Calculated properties

Q: What does r2SCAN meta-GGA give for the Zr(i) defect in c-boron nitride (lowest-energy structure on the migration pathway) (remark: not checked against measurements)?
A: The lowest diagonal component of the elastic dipole tensor in its principal axes, for charge state +2 and a Fermi level at the valence band edge (positive if it swells the crystal) is 49.8 eV, the second-largest principal value of the elastic dipole tensor P_ij at q = +2 with the Fermi level at the valence band edge (positive sign for expansion) is 61.5 eV and the highest elastic dipole principal value for the defect with charge +2, Fermi level at the top of the valence band (expansion positive) is 90.0 eV.

Q: What does HSE06 hybrid DFT give for the B(i) defect in zinc-blende SiGe (ordered phase of the alloy, minimum-energy defect configuration at each q) (remark: not checked against measurements)?
A: The lowest diagonal component of the elastic dipole tensor in its principal axes, for charge state +1 and a Fermi level at the valence band edge (positive if it swells the crystal) is -1.7 eV, the second-largest principal value of the elastic dipole tensor P_ij at q = +1 with the Fermi level at the valence band edge (positive sign for expansion) is 0.7 eV and the highest elastic dipole principal value for the defect with charge +1, Fermi level at the top of the valence band (expansion positive) is 0.7 eV.

Task: estimate the r2SCAN meta-GGA result for W(Sn)-V(Sn) in rutile tin dioxide (space group P4_2/mnm) (lowest-energy structure on the migration pathway) (remark: not checked against measurements).
Answer: lowest diagonal component of the elastic dipole tensor in its principal axes, for charge state -2 and a Fermi level at the valence band edge (positive if it swells the crystal) -1.3 eV, second-largest principal value of the elastic dipole tensor P_ij at q = -2 with the Fermi level at the valence band edge (positive sign for expansion) 3.1 eV and highest elastic dipole principal value for the defect with charge -2, Fermi level at the top of the valence band (expansion positive) 7.7 eV

Q: What does r2SCAN meta-GGA give for the He(i) defect in wurtzite zinc oxide (space group P6_3mc) (lowest-energy structure on the migration pathway) (remark: not checked against measurements)?
A: The lowest principal elastic dipole moment at charge 0 (positive sign: defect expands the lattice) is 2.0 eV, the intermediate eigenvalue of the elastic dipole tensor in charge state 0 (positive for lattice expansion) is 3.4 eV and the elastic dipole tensor, max. principal value (q = 0, > 0 for expansion) is 3.4 eV.